Calculated properties

| Formula | Space group | Method | Spin-Hall conductivity (SHC) at the HSE06 level [ħ/e S/cm] | σ_SH (HSE06, spin ∥ spin current) [ħ/e S/cm] |
|---|---|---|---|---|
| Ga1 Hf2 Sb3 | P-4m2 | HSE06, intrinsic part, bands filled at 300 K | -61 | 90 |
| BiInO2 | R-3m | HSE06, intrinsic part, bands filled at 300 K | 84 | 17 |
| Cd1 N2 Si1 | Pna21 | HSE06, intrinsic part, bands filled at 300 K | 1 | 0 |